Simulation summary

r2SCAN with HSE06 band edges run on O9 Pb3 Ti2 Zr1 (space group Cm, no. 8), substitutional niobium impurity at the zirconium site finished: emission width at 300 K (hole capture at charge 0) = 0.41 eV